DFT results

formula	symmetry	case	theory	result
CGe<sub>2</sub>Si	P-4m2, #115	-2% biaxial strain in the (100) plane	r²SCAN	D(E) averaged from about 0.2 eV below to about 0.2 eV above E<sub>F</sub> 0.050 states/eV per atom; strain-induced change in total energy 11.49 meV/atom; mean in-plane stress (negative in compression) -5.561 GPa
Fe6PdNi	P4/mmm	-4.5% biaxial strain in the (001) plane, other dimensions held	optB88-vdW	D(E) averaged from about 0.2 eV below to about 0.2 eV above E<sub>F</sub> 1.249 states/eV per atom; spin polarization P close to the Fermi level -25.02 %; maximum local spin moment 2.362 μB